DFT results

* bare NiAl(110) against amorphous SiO2 terminated by 4.1 OH per nm², initial uptake of MoCl5 after the inhibitor aniline (100 Pa; a layer with a one-molecule gap in each cell wherever it stays), at 10 Pa precursor: transition-state theory on rev-vdW-DF2//r2SCAN+rVV10 (no better than guessing on published processes) (remark: this method missed its lab check on sticking probabilities; first steps on ideal surfaces, not a film's selectivity; one patch of a glass that a learned potential made; the slab has a lower form; this approach missed its lab check on selectivity) lg of the uptake rate on NiAl(110) relative to that on SiO2, at 250 °C 2.0, lg of the uptake rate on NiAl(110) relative to that on SiO2, at 400 °C 2.5, lg of the uptake rate on NiAl(110) relative to that on SiO2, at 550 °C 2.8